{"formula": "ordered GaTe0.375Se0.5S0.125", "sg": "P1", "case": "Br_Te center (site 1 of 3), site fraction 1/6", "xc": "r2SCAN+D3(BJ)", "remark": "doubtful: it includes the strain energy of another functional's geometry", "substitution energy E_sub [eV]": 0.5}
{"formula": "In3NPAs", "sg": "Cm", "case": "O_P center (site 1 of 2), site fraction 1/6", "xc": "GAM", "remark": "doubtful: it includes the strain energy of another functional's geometry", "substitution energy E_sub [eV]": -1.3}
{"formula": "Ba2LaRuO6", "sg": "R-3", "case": "Zn_Ru center, site fraction 1/4", "xc": "DFT-PBEsol", "remark": "not the ground state", "substitution energy E_sub [eV]": 2.8}
{"formula": "ordered In0.625Al0.375As0.5Sb0.5", "sg": "R3m", "case": "Se_Sb center (site 4 of 4), site fraction 1/12", "xc": "DFT-HSE06", "remark": "doubtful: it includes the strain energy of another functional's geometry", "substitution energy E_sub [eV]": 0.0}
{"formula": "Pd2Al", "sg": "Pnma", "case": "Sb substituting for Pd (site 2 of 2), 1 in 16", "xc": "DFT-HSE06", "substitution energy E_sub [eV]": 1.3}
{"formula": "CsAgCdTe2", "sg": "I-4m2", "case": "Al_Cd center, site fraction 1/5", "xc": "DFT-PBEsol", "substitution energy E_sub [eV]": 0.9}
{"formula": "ordered Sc0.25Ga0.5Al0.25N", "sg": "Amm2", "case": "Se_N center (next to 1 Al, 2 Ga and 1 Sc), site fraction 1/16", "xc": "vdW-DF-cx", "remark": "doubtful: it includes the strain energy of another functional's geometry", "substitution energy E_sub [eV]": 3.3}
{"formula": "Ti3Ta2C4", "sg": "C2/m", "case": "Pb_Ta center, site fraction 1/6", "xc": "DFT-r2SCAN", "substitution energy E_sub [eV]": 5.3}
{"formula": "Cd3HgZn2S6", "sg": "P3m1", "case": "Ga_Cd center (site 1 of 3), site fraction 1/12", "xc": "DFT-r2SCAN", "substitution energy E_sub [eV]": 1.0}
{"formula": "ScHf2Co4Si4", "sg": "C2/m", "case": "Ti_Hf center, site fraction 1/6", "xc": "DFT-HSE06", "substitution energy E_sub [eV]": 0.2}
{"formula": "IrNi3Si4", "sg": "R3", "case": "Co_Ni center, site fraction 1/12", "xc": "MACE-MPA-0 (machine-learned potential)", "substitution energy E_sub [eV]": -0.4}
{"formula": "Mg3Pt12Bi", "sg": "P4/mmm", "case": "Ni substituting for Pt (site 3 of 5), 1 in 24", "xc": "r2SCAN+rVV10", "remark": "doubtful: it includes the strain energy of another functional's geometry", "substitution energy E_sub [eV]": 0.5}